| Crystal | Space group | Theory | Result |
|---|---|---|---|
| AuGa4 | Ccce | DFT-r2SCAN | calculated density 8.58 g/cc; energy above the convex hull of competing phases 78 meV/atom; atomisation energy per atom 3.01 eV/atom; density of states at the Fermi energy 0.32 per eV per atom |
| CaNi2P2 | I4/mmm | DFT-PBEsol | calculated density 5.28 g/cc; density of states at the Fermi energy 0.41 per eV per atom |
| RbPd2As2 | Cmcm | r2SCAN+rVV10 | magnetization M 0.00 Bohr magnetons per atom |
| BiIO2Sr | Cmcm | DFT-r2SCAN | r2SCAN (∂p/∂T)_V at room temperature 1.94 MPa/K; (∂T/∂P)_S at room temperature (r2SCAN) 10.1 K/GPa |